When an O atom (bonded to 2 In and 2 Ga; 3.16 Å from the defect) at interstitial H (charge -1; as a hydroxyl; nearest metals Ga at 2.4 Å, Ga at 2.5 Å, Ga at 2.5 Å, In at 2.9 Å and Ga at 3.2 Å) in amorphous indium gallium oxide with an atomic In:Ga ratio of 1:2 is calculated with HSE06 on r2SCAN geometries (remark: such values missed their lab check; a learned potential made the glass; metals trap two of the electrons, and in HSE06 such forms are almost never as stable as charge +1), the ¹⁷O quadrupole coupling constant (C_Q) is 2.53 MHz.

We ran r2SCAN on Ga at the Al site near the GaN(0001) interface with Al$_{2}$O$_{3}$ on top (3.1 Å deep in a-Al$_{2}$O$_{3}$ on N-face GaN (000$\bar{1}$), interface 2, 4 O neighbours) (remark: one site in one model; shallow levels aren't counted) and found that its stable charge state across the GaN band gap is 0.00 e.